First-principles data

- stishovite (SiO2) (P42/mnm, #136): PBE+D3 (remark: doubtful: it includes the strain energy of another functional's geometry) ΔE relative to P43212 14.20 meV atom⁻¹